crystal, space group, case, theory, calculated smallest direct gap [eV]
Al2GaInN4, #111, under biaxial strain of +1% in the (001) plane, LDA, 1.953